First-principles data

Crystal & Symmetry & expt. & Functional & Remark & Result \\
\hline
orthorhombic Zr$_3$RhO & Cmcm & - & r2SCAN & without scattering by electrons; metallic, and in good metals electrons carry most of the heat; the lattice part leaves out scattering by electrons, so may be too high & lattice thermal conductivity along a at 300 K by the Boltzmann equation in r2SCAN 4.97 W/(m K); lattice thermal conductivity along b at 300 K by the Boltzmann equation in r2SCAN 3.36 W/(m K); lattice thermal conductivity along c at 300 K by the Boltzmann equation in r2SCAN 4.57 W/(m K); mean lattice thermal conductivity with one isotope of each element at 300 K by the Boltzmann equation in r2SCAN 4.37 W/(m K); lattice thermal conductivity in its best direction at 300 K by the Boltzmann equation in r2SCAN 4.97 W/(m K) \\
tetragonal Cu$_2$MgGeSe$_4$ & I$\bar{4}$2m & - & r2SCAN & - & lattice thermal conductivity along a at 300 K by the Boltzmann equation in r2SCAN 5.08 W/(m K); lattice thermal conductivity along b at 300 K by the Boltzmann equation in r2SCAN 5.08 W/(m K); lattice thermal conductivity along c at 300 K by the Boltzmann equation in r2SCAN 4.36 W/(m K); free path beyond which half of the heat is carried at 300 K by the Boltzmann equation in r2SCAN 123.9 nm; mean lattice thermal conductivity with one isotope of each element at 300 K by the Boltzmann equation in r2SCAN 4.90 W/(m K); share of the heat-carrying phonons' scattering that is by four-phonon collisions at 300 K by the Boltzmann equation in r2SCAN 16.1 % \\
Ca2In2SeS4 & P-3m1 & - & r²SCAN+rVV10 & - & lattice thermal conductivity along a at 300 K by the Boltzmann equation in r2SCAN 9.85 W/(m K); lattice thermal conductivity along b at 300 K by the Boltzmann equation in r2SCAN 9.85 W/(m K); lattice thermal conductivity along c at 300 K by the Boltzmann equation in r2SCAN 2.05 W/(m K); free path beyond which half of the heat is carried at 300 K by the Boltzmann equation in r2SCAN 38.8 nm; mean lattice thermal conductivity with one isotope of each element at 300 K by the Boltzmann equation in r2SCAN 7.32 W/(m K); share of the heat-carrying phonons' scattering that is by four-phonon collisions at 300 K by the Boltzmann equation in r2SCAN 10.9 % \\
Sc3AgO & I4/mcm & - & r2SCAN & without scattering by electrons; metallic, and in good metals electrons carry most of the heat; the lattice part leaves out scattering by electrons, so may be too high & lattice thermal conductivity along a at 300 K by the Boltzmann equation in r2SCAN 4.31 W/(m K); lattice thermal conductivity along b at 300 K by the Boltzmann equation in r2SCAN 4.31 W/(m K); lattice thermal conductivity along c at 300 K by the Boltzmann equation in r2SCAN 5.09 W/(m K); mean lattice thermal conductivity with one isotope of each element at 300 K by the Boltzmann equation in r2SCAN 4.58 W/(m K); lattice thermal conductivity in its best direction at 300 K by the Boltzmann equation in r2SCAN 5.09 W/(m K) \\
chalcopyrite lithium indium ditelluride & - & - & r²SCAN+rVV10 & - & lattice thermal conductivity along a at 300 K by the Boltzmann equation in r2SCAN 3.99 W/(m K); lattice thermal conductivity along b at 300 K by the Boltzmann equation in r2SCAN 3.99 W/(m K); lattice thermal conductivity along c at 300 K by the Boltzmann equation in r2SCAN 5.30 W/(m K); free path beyond which half of the heat is carried at 300 K by the Boltzmann equation in r2SCAN 112.6 nm; mean lattice thermal conductivity with one isotope of each element at 300 K by the Boltzmann equation in r2SCAN 4.50 W/(m K); share of the heat-carrying phonons' scattering that is by four-phonon collisions at 300 K by the Boltzmann equation in r2SCAN 23.8 % \\
triclinic Ca$_3$Al$_3$N$_5$ & P$\bar{1}$ & - & r2SCAN & - & lattice thermal conductivity along a at 300 K by the Boltzmann equation in r2SCAN 6.08 W/(m K); lattice thermal conductivity along b at 300 K by the Boltzmann equation in r2SCAN 4.93 W/(m K); lattice thermal conductivity along c at 300 K by the Boltzmann equation in r2SCAN 5.70 W/(m K); free path beyond which half of the heat is carried at 300 K by the Boltzmann equation in r2SCAN 48.0 nm; mean lattice thermal conductivity with one isotope of each element at 300 K by the Boltzmann equation in r2SCAN 5.42 W/(m K); share of the heat-carrying phonons' scattering that is by four-phonon collisions at 300 K by the Boltzmann equation in r2SCAN 10.8 % \\
3R-AgScO$_2$ & - & - & r2SCAN & - & lattice thermal conductivity along a at 300 K by the Boltzmann equation in r2SCAN 21.11 W/(m K); lattice thermal conductivity along b at 300 K by the Boltzmann equation in r2SCAN 21.11 W/(m K); lattice thermal conductivity along c at 300 K by the Boltzmann equation in r2SCAN 29.36 W/(m K); free path beyond which half of the heat is carried at 300 K by the Boltzmann equation in r2SCAN 47.4 nm; mean lattice thermal conductivity with one isotope of each element at 300 K by the Boltzmann equation in r2SCAN 24.00 W/(m K); share of the heat-carrying phonons' scattering that is by four-phonon collisions at 300 K by the Boltzmann equation in r2SCAN 15.7 % \\
rhombohedral ordered MgTe$_{0.25}$Se$_{0.75}$ & R3m & - & r²SCAN+rVV10 & - & lattice thermal conductivity along a at 300 K by the Boltzmann equation in r2SCAN 13.09 W/(m K); lattice thermal conductivity along b at 300 K by the Boltzmann equation in r2SCAN 13.09 W/(m K); lattice thermal conductivity along c at 300 K by the Boltzmann equation in r2SCAN 8.29 W/(m K); free path beyond which half of the heat is carried at 300 K by the Boltzmann equation in r2SCAN 63.4 nm; mean lattice thermal conductivity with one isotope of each element at 300 K by the Boltzmann equation in r2SCAN 12.31 W/(m K); share of the heat-carrying phonons' scattering that is by four-phonon collisions at 300 K by the Boltzmann equation in r2SCAN 17.7 % \\
tetragonal Ba$_3$In$_2$O$_6$ & I4/mmm & - & r2SCAN & - & lattice thermal conductivity along a at 300 K by the Boltzmann equation in r2SCAN 2.63 W/(m K); lattice thermal conductivity along b at 300 K by the Boltzmann equation in r2SCAN 2.63 W/(m K); lattice thermal conductivity along c at 300 K by the Boltzmann equation in r2SCAN 1.90 W/(m K); free path beyond which half of the heat is carried at 300 K by the Boltzmann equation in r2SCAN 10.4 nm; mean lattice thermal conductivity with one isotope of each element at 300 K by the Boltzmann equation in r2SCAN 2.39 W/(m K); share of the heat-carrying phonons' scattering that is by four-phonon collisions at 300 K by the Boltzmann equation in r2SCAN 18.9 % \\
Pd2InO4 & I41/a & - & r2SCAN & without scattering by electrons; metallic, and in good metals electrons carry most of the heat; the lattice part leaves out scattering by electrons, so may be too high & lattice thermal conductivity along a at 300 K by the Boltzmann equation in r2SCAN 7.50 W/(m K); lattice thermal conductivity along b at 300 K by the Boltzmann equation in r2SCAN 7.50 W/(m K); lattice thermal conductivity along c at 300 K by the Boltzmann equation in r2SCAN 4.82 W/(m K); mean lattice thermal conductivity with one isotope of each element at 300 K by the Boltzmann equation in r2SCAN 6.71 W/(m K); lattice thermal conductivity in its best direction at 300 K by the Boltzmann equation in r2SCAN 7.50 W/(m K) \\
tetragonal CuAl$_2$AsSe$_2$ & I$\bar{4}$m2 & - & r²SCAN+rVV10 & - & lattice thermal conductivity along a at 300 K by the Boltzmann equation in r2SCAN 10.69 W/(m K); lattice thermal conductivity along b at 300 K by the Boltzmann equation in r2SCAN 10.69 W/(m K); lattice thermal conductivity along c at 300 K by the Boltzmann equation in r2SCAN 5.17 W/(m K); free path beyond which half of the heat is carried at 300 K by the Boltzmann equation in r2SCAN 87.4 nm; mean lattice thermal conductivity with one isotope of each element at 300 K by the Boltzmann equation in r2SCAN 8.99 W/(m K); share of the heat-carrying phonons' scattering that is by four-phonon collisions at 300 K by the Boltzmann equation in r2SCAN 18.0 % \\
scheelite-type yttrium orthoarsenate & - & - & r2SCAN & - & lattice thermal conductivity along a at 300 K by the Boltzmann equation in r2SCAN 12.96 W/(m K); lattice thermal conductivity along b at 300 K by the Boltzmann equation in r2SCAN 12.96 W/(m K); lattice thermal conductivity along c at 300 K by the Boltzmann equation in r2SCAN 8.88 W/(m K); free path beyond which half of the heat is carried at 300 K by the Boltzmann equation in r2SCAN 29.3 nm; mean lattice thermal conductivity with one isotope of each element at 300 K by the Boltzmann equation in r2SCAN 11.61 W/(m K); share of the heat-carrying phonons' scattering that is by four-phonon collisions at 300 K by the Boltzmann equation in r2SCAN 2.8 % \\
monoclinic ordered ZnTe$_{0.5}$S$_{0.5}$ & Cm & - & r2SCAN & - & lattice thermal conductivity along a at 300 K by the Boltzmann equation in r2SCAN 10.27 W/(m K); lattice thermal conductivity along b at 300 K by the Boltzmann equation in r2SCAN 12.24 W/(m K); lattice thermal conductivity along c at 300 K by the Boltzmann equation in r2SCAN 10.40 W/(m K); free path beyond which half of the heat is carried at 300 K by the Boltzmann equation in r2SCAN 165.5 nm; mean lattice thermal conductivity with one isotope of each element at 300 K by the Boltzmann equation in r2SCAN 11.42 W/(m K); share of the heat-carrying phonons' scattering that is by four-phonon collisions at 300 K by the Boltzmann equation in r2SCAN 15.1 % \\
hexagonal Ca$_3$(BO$_3$)P & P6$_3$/mmc & - & r2SCAN & - & lattice thermal conductivity along a at 300 K by the Boltzmann equation in r2SCAN 3.18 W/(m K); lattice thermal conductivity along b at 300 K by the Boltzmann equation in r2SCAN 3.18 W/(m K); lattice thermal conductivity along c at 300 K by the Boltzmann equation in r2SCAN 3.64 W/(m K); free path beyond which half of the heat is carried at 300 K by the Boltzmann equation in r2SCAN 14.4 nm; mean lattice thermal conductivity with one isotope of each element at 300 K by the Boltzmann equation in r2SCAN 3.39 W/(m K); share of the heat-carrying phonons' scattering that is by four-phonon collisions at 300 K by the Boltzmann equation in r2SCAN 11.3 % \\
tetragonal La$_2$ReO$_5$ & I4/m & - & r2SCAN & - & lattice thermal conductivity along a at 300 K by the Boltzmann equation in r2SCAN 6.05 W/(m K); lattice thermal conductivity along b at 300 K by the Boltzmann equation in r2SCAN 6.05 W/(m K); lattice thermal conductivity along c at 300 K by the Boltzmann equation in r2SCAN 6.25 W/(m K); free path beyond which half of the heat is carried at 300 K by the Boltzmann equation in r2SCAN 75.6 nm; mean lattice thermal conductivity with one isotope of each element at 300 K by the Boltzmann equation in r2SCAN 6.12 W/(m K); share of the heat-carrying phonons' scattering that is by four-phonon collisions at 300 K by the Boltzmann equation in r2SCAN 4.1 % \\
hexagonal molybdenum dinitride (MoN$_2$) & P$\bar{6}$m2 & - & r2SCAN & - & lattice thermal conductivity along a at 300 K by the Boltzmann equation in r2SCAN 143.19 W/(m K); lattice thermal conductivity along b at 300 K by the Boltzmann equation in r2SCAN 143.19 W/(m K); lattice thermal conductivity along c at 300 K by the Boltzmann equation in r2SCAN 181.15 W/(m K); free path beyond which half of the heat is carried at 300 K by the Boltzmann equation in r2SCAN 298.7 nm; mean lattice thermal conductivity with one isotope of each element at 300 K by the Boltzmann equation in r2SCAN 213.33 W/(m K); share of the heat-carrying phonons' scattering that is by four-phonon collisions at 300 K by the Boltzmann equation in r2SCAN 0.7 % \\
orthorhombic Cu$_3$TaTe$_2$Se$_2$ & Cmm2 & - & r2SCAN & - & lattice thermal conductivity along a at 300 K by the Boltzmann equation in r2SCAN 4.35 W/(m K); lattice thermal conductivity along b at 300 K by the Boltzmann equation in r2SCAN 4.20 W/(m K); lattice thermal conductivity along c at 300 K by the Boltzmann equation in r2SCAN 3.97 W/(m K); free path beyond which half of the heat is carried at 300 K by the Boltzmann equation in r2SCAN 85.7 nm; mean lattice thermal conductivity with one isotope of each element at 300 K by the Boltzmann equation in r2SCAN 4.22 W/(m K); share of the heat-carrying phonons' scattering that is by four-phonon collisions in r2SCAN at 300 K 6.9 % \\
L-Mg$_2$NF & - & - & r²SCAN+rVV10 & - & lattice thermal conductivity along a at 300 K by the Boltzmann equation in r2SCAN 16.69 W/(m K); lattice thermal conductivity along b at 300 K by the Boltzmann equation in r2SCAN 16.69 W/(m K); lattice thermal conductivity along c at 300 K by the Boltzmann equation in r2SCAN 10.63 W/(m K); free path beyond which half of the heat is carried at 300 K by the Boltzmann equation in r2SCAN 64.7 nm; mean lattice thermal conductivity with one isotope of each element at 300 K by the Boltzmann equation in r2SCAN 14.98 W/(m K); share of the heat-carrying phonons' scattering that is by four-phonon collisions at 300 K by the Boltzmann equation in r2SCAN 17.9 % \\
monoclinic AgMgGaSe$_3$ & Cm & - & r²SCAN+rVV10 & - & lattice thermal conductivity along a at 300 K by the Boltzmann equation in r2SCAN 1.20 W/(m K); lattice thermal conductivity along b at 300 K by the Boltzmann equation in r2SCAN 2.04 W/(m K); lattice thermal conductivity along c at 300 K by the Boltzmann equation in r2SCAN 1.08 W/(m K); free path beyond which half of the heat is carried at 300 K by the Boltzmann equation in r2SCAN 13.7 nm; mean lattice thermal conductivity with one isotope of each element at 300 K by the Boltzmann equation in r2SCAN 1.49 W/(m K); share of the heat-carrying phonons' scattering that is by four-phonon collisions at 300 K by the Boltzmann equation in r2SCAN 33.0 % \\
ZnGaAlO4 & Imma & - & r2SCAN & - & lattice thermal conductivity along a at 300 K by the Boltzmann equation in r2SCAN 23.75 W/(m K); lattice thermal conductivity along b at 300 K by the Boltzmann equation in r2SCAN 24.50 W/(m K); lattice thermal conductivity along c at 300 K by the Boltzmann equation in r2SCAN 23.05 W/(m K); free path beyond which half of the heat is carried at 300 K by the Boltzmann equation in r2SCAN 129.8 nm; mean lattice thermal conductivity with one isotope of each element at 300 K by the Boltzmann equation in r2SCAN 24.24 W/(m K); share of the heat-carrying phonons' scattering that is by four-phonon collisions at 300 K by the Boltzmann equation in r2SCAN 3.0 % \\
15R-zinc monosulfide & - & ZnS (F-43m): thermal conductivity = 27 W/(m K) (m-ZnS grade); ZnS (wurtzite, P63mc): thermal conductivity = 27 W/(m K) (in the basal plane) & r²SCAN+rVV10 & - & lattice thermal conductivity along a at 300 K by the Boltzmann equation in r2SCAN 34.90 W/(m K); lattice thermal conductivity along b at 300 K by the Boltzmann equation in r2SCAN 34.90 W/(m K); lattice thermal conductivity along c at 300 K by the Boltzmann equation in r2SCAN 34.39 W/(m K); free path beyond which half of the heat is carried at 300 K by the Boltzmann equation in r2SCAN 337.1 nm; mean lattice thermal conductivity with one isotope of each element at 300 K by the Boltzmann equation in r2SCAN 38.90 W/(m K); share of the heat-carrying phonons' scattering that is by four-phonon collisions at 300 K by the Boltzmann equation in r2SCAN 24.0 % \\
SnCuLa$_3$Se$_7$ & P6$_3$, No. 173 & - & r²SCAN+rVV10 & - & lattice thermal conductivity along a at 300 K by the Boltzmann equation in r2SCAN 1.18 W/(m K); lattice thermal conductivity along b at 300 K by the Boltzmann equation in r2SCAN 1.18 W/(m K); lattice thermal conductivity along c at 300 K by the Boltzmann equation in r2SCAN 1.34 W/(m K); free path beyond which half of the heat is carried at 300 K by the Boltzmann equation in r2SCAN 43.2 nm; mean lattice thermal conductivity with one isotope of each element at 300 K by the Boltzmann equation in r2SCAN 1.25 W/(m K); share of the heat-carrying phonons' scattering that is by four-phonon collisions at 300 K by the Boltzmann equation in r2SCAN 5.5 % \\
monoclinic AgZnInSe$_3$ & Cm & - & r2SCAN & - & lattice thermal conductivity along a at 300 K by the Boltzmann equation in r2SCAN 1.59 W/(m K); lattice thermal conductivity along b at 300 K by the Boltzmann equation in r2SCAN 2.12 W/(m K); lattice thermal conductivity along c at 300 K by the Boltzmann equation in r2SCAN 1.59 W/(m K); free path beyond which half of the heat is carried at 300 K by the Boltzmann equation in r2SCAN 49.7 nm; mean lattice thermal conductivity with one isotope of each element at 300 K by the Boltzmann equation in r2SCAN 1.80 W/(m K); share of the heat-carrying phonons' scattering that is by four-phonon collisions at 300 K by the Boltzmann equation in r2SCAN 31.3 % \\
monoclinic SrZrGeO$_5$ & C2/c & - & r2SCAN & - & lattice thermal conductivity along a at 300 K by the Boltzmann equation in r2SCAN 2.57 W/(m K); lattice thermal conductivity along b at 300 K by the Boltzmann equation in r2SCAN 1.94 W/(m K); lattice thermal conductivity along c at 300 K by the Boltzmann equation in r2SCAN 2.25 W/(m K); free path beyond which half of the heat is carried at 300 K by the Boltzmann equation in r2SCAN 4.1 nm; mean lattice thermal conductivity with one isotope of each element at 300 K by the Boltzmann equation in r2SCAN 2.38 W/(m K); share of the heat-carrying phonons' scattering that is by four-phonon collisions at 300 K by the Boltzmann equation in r2SCAN 13.6 % \\